DFT results

| crystal | space group | method | result |
|---|---|---|---|
| ZnC4N4H2S6 | Pbcn | r2SCAN+rVV10 | density-of-states mass md* for holes 12 m_0; NV (300 K) 1e+21 cm⁻³; valence-band separation Ev1 − Ev2 0.00 eV |
| Y2Te5O13 | P-1 | r2SCAN+rVV10 | density-of-states mass md* for holes 3.8 m_0; NV (300 K) 1.8e+20 cm⁻³; valence-band separation Ev1 − Ev2 0.09 eV |
| S4TaY | C2/c | r2SCAN+rVV10 | density-of-states mass md* for holes 1.7 m_0; NV (300 K) 5.7e+19 cm⁻³; valence-band separation Ev1 − Ev2 0.19 eV |
| Br6PuSn | C2/m | r2SCAN+rVV10 | density-of-states mass md* for holes 3.5 m_0; NV (300 K) 1.6e+20 cm⁻³; ΔE to next VB (same spin) 0.06 eV |
| lithium tetrachloroaurate | C2/c | r2SCAN+rVV10 | density-of-states mass md* for holes 3.5 m_0; NV (300 K) 1.7e+20 cm⁻³; valence-band separation Ev1 − Ev2 0.00 eV |
| I6MgV2 | C2/m | r2SCAN+U+rVV10 | density-of-states mass md* for holes 5.6 m_0; NV (300 K) 3.3e+20 cm⁻³; ΔE to next VB (same spin) 0.01 eV |
| Ca2CdCl6 | C2/m | r2SCAN+rVV10 | density-of-states mass md* for holes 7.8 m_0; NV (300 K) 5.4e+20 cm⁻³; valence-band separation Ev1 − Ev2 0.02 eV |
| C14H14Br2N4Pb | P2/c | r2SCAN+rVV10 | density-of-states mass md* for holes 5.0 m_0; NV (300 K) 2.8e+20 cm⁻³; valence-band separation Ev1 − Ev2 0.00 eV |
| F16Ge7 | Cc | r2SCAN+rVV10 | density-of-states mass md* for holes 7.3 m_0; NV (300 K) 4.9e+20 cm⁻³; valence-band separation Ev1 − Ev2 0.05 eV |
| Ti2IBr2Cl | Pmn21 | r2SCAN+U+rVV10 | density-of-states mass md* for holes 12 m_0; NV (300 K) 1e+21 cm⁻³; ΔE to next VB (same spin) 0.00 eV |
| V2Cl3F | C2/m | r2SCAN+U+rVV10 | density-of-states mass md* for holes 18 m_0; NV (300 K) 1.9e+21 cm⁻³; ΔE to next VB (same spin) 0.05 eV |
| C16H22CdN4O8 | P-1 | r2SCAN+rVV10 | density-of-states mass md* for holes 4.0 m_0; NV (300 K) 2e+20 cm⁻³; valence-band separation Ev1 − Ev2 0.19 eV |
| zinc citrate dihydrate | P-1 | r2SCAN+rVV10 | density-of-states mass md* for holes 13 m_0; NV (300 K) 1.2e+21 cm⁻³; valence-band separation Ev1 − Ev2 0.26 eV |
| BiHgS4Sb | C2/m | r2SCAN+rVV10 | density-of-states mass md* for holes 0.68 m_0; NV (300 K) 1.4e+19 cm⁻³; valence-band separation Ev1 − Ev2 0.11 eV |
| BrH6KN2 | C2/c | r2SCAN+rVV10 | density-of-states mass md* for holes 11 m_0; NV (300 K) 9.7e+20 cm⁻³; valence-band separation Ev1 − Ev2 0.00 eV |
| CuSeCl | Cmce | r2SCAN+rVV10 | density-of-states mass md* for holes 4.2 m_0; NV (300 K) 2.2e+20 cm⁻³; ΔE to next VB (same spin) 0.00 eV |